DFT results

r2SCAN meta-GGA run on CaY2InO in P4/mmm finished: electron-phonon resistivity at 300 K = 29.1 micro-ohm cm